{"formula": "C54 TiSi₂", "case": "-1.5% uniaxial strain along [010]", "xc": "DFT-PBE", "density of states within about 0.2 eV of the Fermi level [states/eV per atom]": 0.370, "energy relative to the unstrained cell [meV/atom]": 3.317, "uniaxial stress, positive in tension [GPa]": -4.946}
{"formula": "C15 CaIr2", "sg": "Fd-3m", "xc": "DFT-PBEsol", "density of states within about 0.2 eV of the Fermi level [states/eV per atom]": 0.949, "Drude plasma energy (mean over directions) [eV]": 3.605, "resistivity times mean free path, ρλ (mean over directions) [10⁻¹⁶ Ω m²]": 11.85}
{"formula": "B2 AuZn", "sg": "Pm-3m", "case": "+0.8% biaxial strain in the (001) plane", "xc": "DFT (LDA)", "density of states within about 0.2 eV of the Fermi level [states/eV per atom]": 0.230, "mean Fermi velocity [10⁵ m/s]": 14.90}
{"formula": "AgAl₃", "sg": "P6₃/mmc", "xc": "DFT-PBE", "density of states within about 0.2 eV of the Fermi level [states/eV per atom]": 0.435}
{"formula": "HfRuNiSi2", "sg": "I-4m2", "xc": "DFT-PBEsol", "density of states within about 0.2 eV of the Fermi level [states/eV per atom]": 0.449, "shear modulus (Hill average) [GPa]": 96.49, "Young's modulus (Hill average) [GPa]": 249.9, "elastic constant C11 [GPa]": 297.6, "elastic constant C12 [GPa]": 155.8, "elastic constant C13 [GPa]": 142.3}
{"formula": "alpha-Ta2C", "sg": "P-3m1", "case": "+3% uniaxial strain along [0001], other dimensions held", "xc": "DFT-PBE", "density of states within about 0.2 eV of the Fermi level [states/eV per atom]": 0.236, "energy relative to the unstrained cell [meV/atom]": 18.19, "uniaxial stress, positive in tension [GPa]": 13.32}
{"formula": "B₃N₂Sb", "sg": "I4̄m2", "xc": "DFT-PBEsol", "density of states within about 0.2 eV of the Fermi level [states/eV per atom]": 0.208}
{"formula": "OsSe2", "sg": "P42/mnm", "xc": "DFT-PBEsol", "density of states within about 0.2 eV of the Fermi level [states/eV per atom]": 0.346}
{"formula": "NaTl-type LiAl", "xc": "DFT (r2SCAN)", "density of states within about 0.2 eV of the Fermi level [states/eV per atom]": 0.134}
{"formula": "NaIn", "sg": "Fd-3m", "xc": "DFT (r2SCAN)", "density of states within about 0.2 eV of the Fermi level [states/eV per atom]": 0.164, "mean Fermi velocity [10⁵ m/s]": 7.047, "Drude plasma energy (mean over directions) [eV]": 2.928, "resistivity times mean free path, ρλ (mean over directions) [10⁻¹⁶ Ω m²]": 45.59}
{"formula": "PtCuAl2", "sg": "P4/mmm", "xc": "DFT (r2SCAN)", "density of states within about 0.2 eV of the Fermi level [states/eV per atom]": 0.234, "mean Fermi velocity [10⁵ m/s]": 10.71, "Drude plasma energy (mean over directions) [eV]": 7.548, "Drude plasma energy (in the basal plane) [eV]": 7.277, "Drude plasma energy (along c) [eV]": 8.063, "resistivity times mean free path, ρλ (mean over directions) [10⁻¹⁶ Ω m²]": 9.819}
{"formula": "TaSiGe2", "sg": "R-3m", "xc": "DFT-PBE", "density of states within about 0.2 eV of the Fermi level [states/eV per atom]": 0.427, "mean Fermi velocity [10⁵ m/s]": 5.957}